DFT results

tetragonal B4 Pt4 Sr1 (No. 87) was studied in r²SCAN, where its unscreened Drude plasma energy equals 3.73 eV, its unscreened plasma energy (minimum over polarisation directions) equals 3.05 eV, its lowest bulk plasmon energy equals 16.46 eV, its solar energy absorption of an opaque layer equals 44 %, its T_lum (film thickness 10 nm) equals 23 % and its spectral width of the indefinite-permittivity range equals 0.00 eV.
Within r²SCAN, tetragonal Ag1 Hf1 Pd2 (No. 123) (remark: metallic, and in good metals electrons carry most of the heat) is found to have a B/G of 2.75, a longitudinal sound velocity of 4.36 km s⁻¹, a transverse elastic wave velocity vt of 2.16 km s⁻¹, a vm of 2.42 km s⁻¹, a Debye temperature of 281 K and a κL,min of 0.73 W/m·K.